Calculated properties

compound & space group & method & remark & energy of formation [eV/atom] \\
\hline
Ge$_3$Hf$_3$N$_8$ & P$\bar{6}$ & MACE-MPA-0 (machine-learned potential) & - & -0.8 \\
KCoSe$_2$ & C2/c & MACE-MPA-0 (machine-learned potential) & not the ground state & -0.6 \\
Pb$_2$SeTe & P$\bar{4}$m2 & DFT-PBE & doubtful: it includes the strain energy of another functional's geometry & -0.3 \\
FeTi$_2$Te$_3$Se & Cm & PET-OMat-S (machine-learned potential) & - & -0.6 \\
K2PbCdCl6 & P4/mmm & DFT-PBEsol & - & -1.4 \\
SnCdSSe & R3m & DFT-PBE & - & -0.4 \\
HfTiW$_4$ & F$\bar{4}$3m & vdW-DF-C09 & doubtful: it includes the strain energy of another functional's geometry & 0.0 \\
Sc$_3$GaN$_4$ & Pmmm & PET-MAD-S 1.6 (machine-learned potential) & - & -1.7 \\
InBiC3N6 & R3c, #161 & DFT-r2SCAN & - & 0.1 \\
NbPtS$_2$Se$_2$ & P2/m & PET-MAD-S 1.6 (machine-learned potential) & doubtful: it includes the strain energy of another functional's geometry & -0.7 \\
LiCuI$_2$ & P4/mmm & DFT-PBE & - & -0.6 \\
β-Sn$_3$N$_4$ & - & PBE+D3 & doubtful: it includes the strain energy of another functional's geometry & 0.3 \\